compound	space group	system	experimental value	theory	result
Pd5AuCu8	No. 38	P = 10 GPa	-	MACE-MPA-0 (machine-learned potential)	volume 12.9 Å³ per atom
ScTi2NbO7	Cmcm	on the lattice of Lu2ScNbO7	-	DFT (PBEsol)	net moment 0.18 μB per atom
C20H10N2	No. 2	P = 1.5 GPa	-	TASK	calculated band gap 1.02 eV
scheelite-type BaWO4	I41/a	+2.25% shear strain between [001] and [110]	unstrained BaWO4 (tetragonal, I41/a): refractive index = 1.84 (at 1064 nm)	HSE06+BSE	binding energy of the lowest direct exciton 2.071 eV; energy of the lowest bright exciton 4.649 eV; refractive index at 589 nm with excitons 1.919
Pd4Ni	No. 139	-	-	PET-OMat-S (machine-learned potential)	volume 14.5 Å³ per atom
Al4Si3GeO14	No. 166	keeping the Sc4Si3GeO14 lattice	-	evGW@r2SCAN	calculated band gap 5.03 eV
CuO	No. 131	-	-	LAK	density of states within about 0.2 eV of the Fermi level 0.537 states/eV per atom; mean Fermi velocity 3.041 10⁵ m/s
W3Si4C7	No. 160	P = 7.5 GPa	-	r2SCAN meta-GGA	calculated band gap 0.00 eV